Simulation summary

Within optB88-vdW, 2H-AlAuO2 (P6_3/mmc) is found to have a wavenumber of the lowest-lying optical phonon at the Brillouin zone centre (negative if imaginary) of 54.38 1/cm. Within PBEsol, Ag3NO4 (P-43n) is found to have a wavenumber of the lowest-lying optical phonon at the Brillouin zone centre (negative if imaginary) of -60.82 1/cm. HfTi3CN3 (Amm2) was studied in GFN1-xTB (tight binding), where its wavenumber of the lowest-lying optical phonon at the Brillouin zone centre (negative if imaginary) equals 76.49 1/cm. AlAgCaLi (F-43m) was studied in PBEsol, where its wavenumber of the lowest-lying optical phonon at the Brillouin zone centre (negative if imaginary) equals 111.8 1/cm.